Calculated properties

Within GGA-PBEsol, In-doped wurtzite AlN with In on 25% of cation sites (relaxed lattice parameters and positions (zero stress), one Al36In12N48 SQS, no configurational averaging) (remark: the same calculation in r2SCAN+rVV10 missed its lab check) is found to have an optical permittivity perpendicular to c of 5.23 and an optical permittivity along c of 5.48.